When the reaction Si2Cl6* → 2 SiCl3* on Si-terminated tetragonal MoSi2(112) is calculated with RPBE//rev-vdW-DF2 (remark: the path may rise further; only an estimate, as no saddle converged; the reactant is unbound in this method, so this means little), the Ea from the adsorbed reactant is 0.99 eV.
When gaseous CrO2(OH) (name: hydroxodioxochromium) is calculated with B2GP-PLYP-D3(BJ)//ωB97X-D3(BJ) (remark: not checked against measurements; the double hybrid and the other functionals disagree; spin-contaminated), the first vertical ionization energy is 7.26 eV, the adiabatic IE is 7.15 eV, the vertical electron affinity (VEA) is 3.21 eV and the EA_ad is 3.88 eV.
When gaseous NiH(CH2CHCH2) is calculated with PW6B95-D3(BJ)//ωB97X-D3(BJ), the singlet–triplet energy difference (triplet minus singlet) is 27.1 kJ/mol.
When Si–N bond cleavage in Si(NH2)3-NHSi(CH3)3 (a cluster model of SiCN) by H3PO4 in aqueous solution (explicit solvation by 3 further H2O, 1 mol dm⁻³ etchant, by an associative mechanism) is calculated with B3LYP-D4/C-PCM (remark: this method missed its lab check; probably overstates the barrier, as another protonated group would leave first; ωB97M-V's Si-N barriers are far below those from measured etch rates), the ΔG(lower → upper point) at T = 25 °C using the barrier-determining pair from ωB97M-V is 49.2 kJ/mol.